Computed values

DFT (PBEsol) run on Zn₃CdS₄ (P4̄3m, No. 215) (remark: without LO-TO splitting) finished: highest zone-center phonon = 319 cm⁻¹